[RPBE on r2SCAN geometries] rearranged form of bare monoclinic HfO2(001), recoil ejection of O from the surface, kick along the outward normal to the O atom, which has 4 O-Hf bonds to the surface and lies 2.13 Å below the highest atom, 1.06 nm² cell at 0 K (remark: not checked against measurements): unrelaxed binding energy of O (cost of removal as a neutral atom, all atoms fixed) = 8.82 eV
[r2SCAN] surface obtained by adding 3.9 Cl atoms per nm² to bare Cu(100), recoil ejection of Cu from the surface, kick along the outward normal to the Cu atom, which has 8 Cu-Cu and 1 Cu-Cl bonds to the surface and lies 1.69 Å below the highest atom, 1.01 nm² cell at 0 K (remark: this method missed its lab check on differences between elements' cohesive energies): unrelaxed binding energy of Cu (cost of removal as a neutral atom, all atoms fixed) = 4.38 eV
[r2SCAN+rVV10 on r2SCAN geometries] rearranged form of fluorinated β-Ga2O3(010), with terminal F and bridging F, recoil ejection of O from the surface, kick along the outward normal to the O atom, which has 4 O-Ga bonds to the surface and lies 3.01 Å below the highest atom, 1.37 nm² cell at 0 K (remark: not checked against measurements): unrelaxed binding energy of O (cost of removal as a neutral atom, all atoms fixed) = 8.41 eV
[RPBE on r2SCAN geometries] α-cristobalite SiO2(101) bearing 4.9 F per nm², subsequently dosed with 0.6 HF per nm², recoil ejection of OH from the surface, kick along the outward normal to the group OH as a whole, which has 1 O-Si bond to the surface and whose O lies 0.61 Å below the highest atom, 1.63 nm² cell at 0 K (remark: not checked against measurements): unrelaxed removal energy of neutral OH (all atoms fixed) = 5.60 eV
[r2SCAN] initially clean Ge(100)-p(2×2) (asymmetric dimers) with 4.7 F/nm² added, recoil ejection of GeF from the surface, kick along the outward normal to the group GeF as a whole, which has 3 Ge-Ge bonds to the surface and whose Ge lies 1.64 Å below the highest atom, 1.28 nm² cell at 0 K (remark: this method missed its lab check on differences between elements' cohesive energies): unrelaxed removal energy of neutral GeF (all atoms fixed) = 4.74 eV
[HSE06 on r2SCAN geometries] H-terminated Si(100)-(2×1) (initially one H per dimer atom) with 0.8 H atoms per nm² replaced by I, recoil ejection of SiI from the surface, kick along the outward normal to the group SiI as a whole, which has 3 Si-Si bonds to the surface and whose Si lies 2.29 Å below the highest atom, 1.18 nm² cell at 0 K (remark: the same calculation in r2SCAN missed its lab check on differences between elements' cohesive energies): unrelaxed removal energy of neutral SiI (all atoms fixed) = 6.50 eV
[r2SCAN] MgO(100) slab, bare before O was replaced by 2 F at 11.4 per nm², recoil ejection of O from the surface, kick along the outward normal to the O atom, which has 4 O-Mg bonds to the surface and lies 2.09 Å below the highest atom, 1.41 nm² cell at 0 K (remark: not checked against measurements): unrelaxed binding energy of O (cost of removal as a neutral atom, all atoms fixed) = 9.77 eV
[r2SCAN+rVV10 on r2SCAN geometries] rearranged form of amorphous InGaZnO4 with OH, then modified (added HF: 6.9 per nm²), recoil ejection of GaF2 from the surface, kick along the outward normal to the group GaF2 as a whole, which has 2 Ga-O bonds to the surface and whose Ga lies 1.08 Å below the highest atom, 1.16 nm² cell at 0 K (remark: not checked against measurements; a learned potential made the glass): unrelaxed removal energy of neutral GaF2 (all atoms fixed) = 7.22 eV